Formula	Symmetry	System	Method	Result
HfScMg	P4/nmm	-	HSE06 hybrid DFT	density of states within about 0.2 eV of the Fermi energy 0.622 states/eV per atom
GaAu₂Zr	Fm3̄m	(110) slab, 11.6 Å thin film	TASK	density of states within about 0.2 eV of the Fermi energy 0.471 states/eV per atom
MgCa₂Sr₂	I4/mmm	(100) slab, 6.2 Å thin film	HSE06 hybrid DFT	density of states within about 0.2 eV of the Fermi energy 1.019 states/eV per atom
In₂PdIrBa	P4/nmm	(100) slab, 9.3 Å thin film	HSEsol+SOC	density of states within about 0.2 eV of the Fermi energy 0.455 states/eV per atom
V₂ZrHf₂Se₁₀	C2/m	freestanding sheet, 1L	DFT-LDA	density of states within about 0.2 eV of the Fermi energy 0.589 states/eV per atom; spin polarization near EF 85.34 %; maximum local spin moment 1.292 μB
GaCu₂Hf₂	P4/mbm	-	AM05	density of states within about 0.2 eV of the Fermi energy 0.560 states/eV per atom
CoNbP	Pnma	(100) slab, 12.1 Å thin film	MS-PBEl	density of states within about 0.2 eV of the Fermi energy 0.843 states/eV per atom
NbS2	R3m	sheet, 2 layers	HSE06+D3(BJ)	density of states within about 0.2 eV of the Fermi energy 0.517 states/eV per atom
OsOCl2	Immm	sheet, 3 layers	r2SCAN meta-GGA	density of states within about 0.2 eV of the Fermi energy 0.216 states/eV per atom
Mg2Au4CuSn	R-3m	-	vdW-DF2	density of states within about 0.2 eV of the Fermi energy 0.289 states/eV per atom
V3Ru	Cmcm	(001) surface, 10.4 Å film	WC	density of states within about 0.2 eV of the Fermi energy 0.977 states/eV per atom
CuTiZr₂	P4/mmm	(110) slab, 4.3 Å thin film	DFT (PBEsol)	density of states within about 0.2 eV of the Fermi energy 1.108 states/eV per atom
MoWNb	C2/m	(110) slab, 7.8 Å thin film	r2SCAN meta-GGA	density of states within about 0.2 eV of the Fermi energy 0.823 states/eV per atom
Hf3Zr2CN4	I4mm	(110) surface, 4.5 Å film	HSE06 hybrid DFT	density of states within about 0.2 eV of the Fermi energy 0.388 states/eV per atom
Au₄Pd₂Ti	C2/m	(100) slab, 9.0 Å thin film	DFT (PBEsol)	density of states within about 0.2 eV of the Fermi energy 0.640 states/eV per atom
Au₃Sr	R3̄m	(112̄0) slab, 11.7 Å thin film	DFT (PBEsol)	density of states within about 0.2 eV of the Fermi energy 0.369 states/eV per atom